DFT results

| formula | space group | method | remark | result |
|---|---|---|---|---|
| tetragonal Co2MoAl | P4/mmm, no. 123 | r2SCAN | With all its spins parallel, the crystal lies 69 meV per spin above this order in r2SCAN, which is far less than in the model. So its spins don't follow the model, and none of these values can be relied on | average cobalt spin moment with its induced spin polarisation included 0.99 Bohr magnetons |
| Ti8MoBi2 | C2/m | r2SCAN | - | DOS at EF with SOC 0.60 per eV per atom |
| cubic Ba2MgRhO6 | Fm-3m, no. 225 | r2SCAN | - | energy offset ΔE to the next same-spin valence band 0.13 eV |
| LaRh2GaGe | I4mm | r2SCAN | - | second-order elastic constant C11 203 GPa; second-order elastic constant C12 96.9 GPa; second-order elastic constant C13 80.3 GPa; second-order elastic constant C33 161 GPa; second-order elastic constant C44 66.7 GPa; second-order elastic constant C66 84.9 GPa |
| hexagonal YPtP | P-6m2, no. 187 | r2SCAN | - | imaginary part of the dielectric constant due to interband transitions at 3 eV 8.7; imaginary part of the dielectric constant due to interband transitions at 5 eV 10 |
| Y2CoMnO6 | P21/c | r2SCAN+U | - | second-order elastic constant C44 114 GPa; second-order elastic constant C55 82.8 GPa; second-order elastic constant C66 82.7 GPa; second-order elastic constant C15 0.5 GPa; second-order elastic constant C25 -6.6 GPa; second-order elastic constant C35 10.9 GPa |
| cubic MoCr3N | Pm-3m, no. 221 | r2SCAN | - | small-sphere absorption in water over the 400–700 nm range 11 μm²/μm³; small-sphere absorption in water over the 700–1350 nm range 3.2 μm²/μm³ |
| hexagonal Sc3Pt2AuIn3 | P-62m, no. 189 | r2SCAN | - | real part of the dielectric constant at a wavelength of 633 nm -0.18; dielectric loss factor ε″ at 633 nm wavelength 30 |
| rhombohedral BaCa2Ga2Al2 | R-3m, no. 166 | r2SCAN | - | partial DOS of Ba 5d states at EF per eV and Ba atom 0.85; partial DOS of Ca 3d states at EF per eV and Ca atom 0.42; partial DOS of Ga 4s states at EF per eV and Ga atom 0.022; partial DOS of Ga 4p states at EF per eV and Ga atom 0.17; partial DOS of Al 3p states at EF per eV and Al atom 0.46 |
| HfNb3B4 | Pmm2 | r2SCAN | - | average interband contribution to Im(ε) in the 800–2500 nm range 30 |
| tetragonal Ba2CoAgN | P4/mmm, no. 123 | r2SCAN | metallic, and in good metals electrons carry most of the heat | bulk-to-shear modulus ratio 1.97; P-wave velocity VP 3.83 km s⁻¹; speed of sound (transverse waves) 2.11 km s⁻¹; average sound velocity 2.35 km s⁻¹; TD 242 K; minimum lattice thermal conductivity κ_min 0.53 W m⁻¹ K⁻¹ |
| Ti2NbAu | P4/mmm | r2SCAN | - | bandwidth of hyperbolic dispersion 0.00 eV; average interband contribution to Im(ε) in the 800–2500 nm range 41 |
| monoclinic ordered RuTe0.5Se1.5 | Pm, no. 6 | r2SCAN+rVV10 | - | second-order elastic constant C44 64.7 GPa; second-order elastic constant C55 21.6 GPa; second-order elastic constant C66 22.4 GPa; second-order elastic constant C15 -2.8 GPa; second-order elastic constant C25 9.7 GPa; second-order elastic constant C35 -13.7 GPa |
| orthorhombic CuNiS2 | Cmc21, no. 36 | HSE06 | - | calculated smallest valence-to-conduction band separation at the same k-point 0.73 eV |
| monoclinic NiF4 | C2/m, no. 12 | r2SCAN+U+rVV10 | - | zz component of the Ni electric-field-gradient tensor in its principal axis system 0.26 ×10²¹ V/m²; asymmetry parameter η of the Ni EFG tensor 0.29; modulus of the nickel nuclear quadrupole coupling e²Qq/h 1.03 MHz; highest-frequency Ni NQR line 0.523 MHz |
| trigonal Ag2FeGaO4 | P-3m1, no. 164 | r2SCAN+U | - | modulus of the gallium nuclear quadrupole coupling e²Qq/h 14.4 MHz; highest-frequency Ga NQR line 7.18 MHz |